Simulation summary

- silicon (Fd-3m), Si-site W impurity at the 30-degree Shockley partial dislocation, Burgers vector 1/6⟨112⟩, line along ⟨110⟩, glide plane (111), core structure: glide set, with its core atoms paired along the line, one defect per 15.4 Å of line: r2SCAN (remark: this method missed its lab check) defect–dislocation interaction energy at defect charge q = 0, with attraction counted as positive 0.48 eV, defect–dislocation interaction energy at defect charge q = -1, with attraction counted as positive 0.72 eV
- reaction Rh(C2H4)2(acac)* → Rh(C2H4)2* + acac* on Rh(211) precovered with 7.9 NH per nm², 1.78 nm² cell, acac: acetylacetonate: harmonic transition-state theory on rev-vdW-DF2 (remark: this method missed its lab check on clean surfaces' barriers; may be too fast, as any rise to the separated fragments isn't counted) decadic logarithm of the forward rate coefficient in s⁻¹ at 200 °C -6.8, decadic logarithm of the forward rate coefficient in s⁻¹ at 300 °C -3.3, decadic logarithm of the forward rate coefficient in s⁻¹ at 400 °C -0.9, common logarithm of the reaction probability per surface collision from the gas phase at 300 °C, layer blocking not included -11.2
- WOF4 + SiH2Cl2 → WH(O)F3 + SiHCl2F ligand-exchange transition state in the gas phase, singlet-state reaction: ωB97X-V incipient Si–F bond distance 1.94 angstrom, Mayer bond order of the developing silicon–fluorine bond 0.49
- germanium, Ti_{i}, at the measured lattice, charge +1, spin 3/2, about Td symmetry, nucleus: Ge with 4 Ge at 2.45 Å, 6.33 Å from the atom with the most spin, mean of 24 alike: r2SCAN on HSE06 geometries Voronoi spin population of the atom 0.005 electrons
- aluminum nitride, Ru_{Al}, charge -2, spin 3/2, about C3v symmetry, nucleus: Al with 4 N at 1.87 to 1.91 Å, 5.26 Å from the atom with the most spin, mean of 6 alike: PBEsol on HSE06 geometries (remark: the isotropic part lacks core polarization) a_iso(²⁷Al) 2.21 MHz, axial part b of the aluminum-27 hyperfine interaction (A∥ = A_iso + 2b) 0.22 MHz
- noncentrosymmetric orthorhombic Pca2₁ polymorph of Hf0.5Zr0.5O2, in-plane lattice fixed to the polar phase's (101) plane at +3% biaxial strain, most stable orientation of this phase, one Hf16Zr16O64 special quasirandom structure: r2SCAN+rVV10 effective coordination number of Hf 6.6, mean bond length around Hf 2.145 angstrom, effective coordination number of Zr 6.5, mean bond length around Zr 2.154 angstrom, effective coordination number of O 3.3, mean bond length around O 2.151 angstrom
- amorphous In-Zn mixed oxide with a molar In-to-Zn ratio of 2:1, O atom (bonded to 2 In and 1 Zn; 3.54 Å from the defect) at interstitial H (charge -1; as a hydroxyl; nearest metals Zn at 2.4 Å, In at 2.8 Å, In at 2.9 Å, In at 3.0 Å and In at 3.1 Å): r2SCAN (remark: such values missed their lab check; a learned potential made the glass; metals trap two of the electrons, and in HSE06 such forms are almost never as stable as charge +1) NQCC C_Q for ¹⁷O -3.33 MHz, asymmetry parameter of the nuclear quadrupole interaction 0.63
- amorphous form of Ga2O3, O atom (bonded to 3 Ga; 2.53 Å from the defect) at an O vacancy with one H 2.5 Å away (charge -1; as H on metal; the missing O was bonded to 3 Ga; the metals nearest to the vacant site are Ga at 1.1 Å, Ga at 1.6 Å, Ga at 2.5 Å, Ga at 3.1 Å and Ga at 3.4 Å): LAK on r2SCAN geometries (remark: such values missed their lab check; a learned potential made the glass; metals trap two of the electrons) NQCC C_Q for ¹⁷O 5.04 MHz
- aqueous oxidation of the Si-C bond in Si(OH)F2-CH2SiH3, a cluster model of SiC or SiCO, by H2SO5, 3 additional explicit water molecules, 1 M preassociated etchant, stepwise oxidation: ωB97M-V/C-PCM//B3LYP-D4 (remark: this method missed its lab check; in ωB97M-V/SMD it lies below a neighboring minimum, so is no barrier from that side) Gibbs free energy of the first transition state (Si-O bond formation and H transfer) relative to the separated reactants at 25 °C 74.3 kJ/mol
- HfZrO4 (Pc), Y on Zr's site next to a vacancy of O, polar orthorhombic phase, Hf and Zr in alternate (001) planes, charge +2, spin 1/2, on the O site with 1 Hf and 2 Zr at a mean 2.11 Å, about C1 symmetry, nucleus: O with 2 Hf at 2.11 to 2.14 Å, 1 O at 2.30 Å and 1 Y at 2.35 Å, with the most spin: r2SCAN on HSE06 geometries oxygen-17 quadrupole coupling constant (QCC) -8.14 MHz, Voronoi spin population of the atom 0.514 electrons
- ordered In0.25Al0.75P (P-43m), Co_{Al}, ordered compound, μi set to the pure elements: HSE06 (remark: a hybrid suits this metal reservoir poorly; not checked against measurements) defect formation energy with EF halfway between the VBM and CBM 1.20 eV, thermodynamically stable charge state at EF = E_VBM + Eg/2 -1 e, E_form at the VBM (q = +1) 1.90 eV, E_form at the VBM (q = 0) 2.02 eV, E_form at the VBM (q = -1) 2.40 eV
- amorphous In-Ga mixed oxide with a molar In-to-Ga ratio of 3:1, O atom (bonded to 4 In at 2.18 to 2.26 Å), undefected host, quenched structure no. 5: r2SCAN with semicore states (remark: such values missed their lab check; a learned potential made the glass) NQCC C_Q for ¹⁷O -2.69 MHz
- alpha-quartz silica (P3221), nearest-neighbor Al_{Si}–S_{O} pair, charge +2, spin 1/2, about C1 symmetry, nucleus: Si with 3 O at 1.58 to 1.59 Å and 1 S at 2.35 Å, 2.35 Å from the atom with the most spin: r2SCAN on HSE06 geometries Voronoi spin population of the atom -0.003 electrons
- CoCl2(10-14) with a single extra CoCl2 formula unit, reaction CoI* + Cl* → CoClI(g) at the added Co atom (originally bonded to 4 Cl), 1.49 nm² slab cell: RPBE//r2SCAN+rVV10 (remark: not checked against measurements; its electronic state is in doubt) energy cost of releasing the etch product from the surface into the gas phase 0.36 eV
- gaseous Co(EtCp)H, name: (ethylcyclopentadienyl)hydridocobalt: G0W0@ωB97X-D3(BJ)//ωB97X-D3(BJ) (remark: not checked against measurements) binding energy of the occupied level numbered 7 from the HOMO, degenerate sets counted once 10.0 eV, binding energy of the occupied level numbered 8 from the HOMO, degenerate sets counted once 11.8 eV, binding energy of the occupied level numbered 9 from the HOMO, degenerate sets counted once 12.2 eV, binding energy of the occupied level numbered 10 from the HOMO, degenerate sets counted once 12.2 eV, binding energy of the occupied level numbered 11 from the HOMO, degenerate sets counted once 12.2 eV, binding energy of the occupied level numbered 12 from the HOMO, degenerate sets counted once 12.3 eV
- one rhodium atom incorporated on the niobium sublattice of NbSi2 at 3.3 Å below the silicon-terminated (10-12) face: RPBE on rescaled rev-vdW-DF2 geometries (remark: the same calculation in rev-vdW-DF2 missed its lab check on pure metals) energy to replace one niobium atom with rhodium using the elemental solids as reservoirs 0.47 eV, segregation energy E_seg with respect to the same type of site at a depth of 4.1 Å (negative if this site is favoured) -0.34 eV
- HfSi(210) surface reaction SiHF* → SiH* + F* (Si-terminated slab, cell edges b < c < a): optB88-vdW//rev-vdW-DF2 (remark: not checked against measurements) reaction energy for separately adsorbed reactants and products -0.25 eV
- alpha-alumina, nearest-neighbor C_{Al}–V_{O} pair, N↑ − N↓ equivalent to 0 μB at q = +1 and 1 μB at q = 0, higher-lying local minimum at q = 0: r2SCAN + one-dimensional multiphonon theory with HSE06 coupling (remark: one charge is never the lowest (negative U); from an extrapolated curve; other routes probably dominate; depends on where the coupling is taken; such values missed their lab check badly, and real capture can be far faster) electron capture cross-section σn at 300 K via direct multiphonon emission, defect charge q = +1 before capture 2.5e-18 cm²
- wurtzite GaN (P63mc), P on N's site next to P on N's site, charge +1, spin 1/2, about Cs symmetry, nucleus: Ga with 4 N at 1.94 to 1.96 Å, 3.3 Å from the atom with the most spin, mean of 2 alike: DD-PBE0 on HSE06 geometries (remark: this charge is never the stable one; the isotropic part lacks core polarization) Fermi contact term for ⁶⁹Ga -8.76 MHz, dipolar hyperfine coupling T(⁶⁹Ga) (A∥ = A_iso + 2T) 0.97 MHz
- borosilicate glass with an atomic ratio B:Si = 4:15 (modeled as Si30B8O72), reaction Si-O + HCl → Si-Cl + H-O of one molecule with one Si-O bond, site selected as typical, Si–O distance 1.61 Å, first shell of 4 O for the attacked Si and 2 Si for the leaving O, Si–O–Si = 144°: r2SCAN on r2SCAN+rVV10 geometries (remark: the same calculation in r2SCAN+rVV10 missed its lab check on reaction energies; the glass is a bond-switching model) energy of the product minus that of the free molecule plus the empty glass 1.11 eV
- monoclinic HfO2 (P21/c), Ca on Hf's site next to N on O's site, charge -2, spin 1/2, on the O site with 4 Hf at a mean 2.20 Å, about C1 symmetry, nucleus: O with 4 Hf at 2.11 to 2.30 Å, 2.6 Å from the atom with the most spin: PBEsol on HSE06 geometries ¹⁷O isotropic hyperfine coupling constant -11.4 MHz, anisotropic ¹⁷O hyperfine coupling constant b (A∥ = a + 2b) -5.96 MHz, Voronoi spin population of the atom 0.036 electrons
- amorphous In-Ga-Zn oxide (In:Ga:Zn = 1:3:2), Zn atom (bonded to 5 O; to 4 O without the defect; 2.52 Å from the defect) at interstitial H (charge -1; as a hydroxyl; nearest metals Ga at 2.3 Å, Zn at 2.5 Å, Zn at 3.0 Å, In at 3.2 Å and Zn at 3.4 Å): LAK on r2SCAN geometries (remark: such values missed their lab check; a learned potential made the glass; metals trap two of the electrons, and in HSE06 such forms are almost never as stable as charge +1) ⁶⁷Zn quadrupole coupling C_Q (eQV_zz/h) 30.8 MHz
- adsorbate-free zinc-blende ZnS(110) surface, etch step *ZnCl + HCl(g) → *ZnCl-Cl + H (on 1 S) (HCl splitting its H-Cl bond; once the site has reacted with 1 HCl), 1.22 nm² slab cell: ωB97M-V//r2SCAN+rVV10 (remark: not checked against measurements) binding energy of the reactant on the surface before reaction (negative if bound) -0.54 eV, reaction energy relative to the separated reactants -0.30 eV
- Zn at the Σ5 (210)[001] symmetric tilt grain boundary in bcc W, substituting for W, 1.11 solute atoms per nm²: PBEsol with spin–orbit coupling + Landauer transport (remark: the same calculation in r2SCAN missed its lab check on pure metals' clean boundaries; may not be converged) excess specific resistance relative to the clean boundary 0.040 fΩ m², specific resistance 1.63 fΩ m², mean electron reflection probability 56.4 %, areal Landauer conductance 0.3454 ×10¹⁵ S/m²
- SiH2CH3 adsorbed on Si-terminated MnP-type RhSi(011) (axes b < a < c) precovered with 20.2 Rh per nm², slab cell with a surface area of 1.58 nm²: rev-vdW-DF2 shortest Si-Rh distance (adsorbate Si, surface Rh) 2.30 angstrom, shortest H-Rh distance (adsorbate H, surface Rh) 1.65 angstrom, adsorbate C–H bond length 1.10 angstrom, adsorbate C–Si bond length 1.87 angstrom, longest Si-H bond length in the adsorbate 1.85 angstrom
- H diffusion along the coincidence interface of Mo(110) with Si-terminated 3C-SiC(111), matched at 6:5 surface cells, rotated by 19.5°, SiC strained by 2.3% and 0.2%: PBEsol (remark: the same calculation in r2SCAN missed its lab check; an idealized interface) energy difference between substitutional H and the most stable state of H there 1.03 eV, energy of the H interstitial relative to the lowest-energy H configuration there 0.00 eV
- Al(CH3)3I* + Cu* → Al(CH3)2I* + Cu(CH3)* on θ-CuAl2(101) with mixed Al/Cu termination: optB88-vdW//rev-vdW-DF2 (remark: the same calculation in rev-vdW-DF2 missed its lab check; the saddle is only one stage's, and another may be higher; DFT didn't follow the whole path) activation energy relative to the separately adsorbed reactants 0.56 eV
- NbOI2-type TaOBrI monolayer, Br/I bridge-ordered, metals dimerized across Br, after relaxation of an initially polar structure: r2SCAN (remark: the same calculation in r2SCAN+rVV10 missed its lab check; it has no polar well) metal polar displacement along the M–O chain axis 0.000 angstrom
- gaseous WH(CH3C(O)O)Cp2: ωB97X-D3(BJ) magnitude of the dipole moment 3.09 D
- wurtzite ZnO (P63mc), Cu on Zn's site next to a vacancy of O, net spin 0 μB at charge +1 and 1 μB at charge 0: DD-r2SCAN (remark: a lower electronic state was found; one charge is never the lowest (negative U); one vibration describes it poorly; such barriers missed their lab check, and real ones can be far lower) classical barrier for hole capture at charge state 0 (configuration-coordinate diagram) 0.00 eV
- the reaction Ru(Me-amd)2(CO)2* → Ru(Me-amd)(CO)2* + Me-amd* on Al-terminated RuAl(100) precovered with 14.9 Al per nm², 1.61 nm² cell, Me-amd: N,N'-dimethylacetamidinate: rev-vdW-DF2 (remark: this method missed its lab check on clean surfaces' barriers; the surface itself rearranges; the layer is metastable; the clean surface was searched harder than the layer; DFT didn't follow the whole path; it binds differently on the clean surface; the clean surface's value is doubtful) ETS(covered) − ETS(clean), both relative to the gas phase -0.39 eV
- zircon (ZrSiO4), nearest-neighbor F_{O}–N_{O} pair, lowest-energy configuration for each charge state: HSE06 (remark: not checked against measurements) lowest eigenvalue of the elastic dipole tensor in charge state 0 (positive for lattice expansion) 1.9 eV, middle principal value of the elastic dipole tensor Pij at q = 0 (positive = expands the crystal) 3.0 eV, maximum eigenvalue of the elastic dipole tensor Pij for q = 0 (positive = expansive) 9.2 eV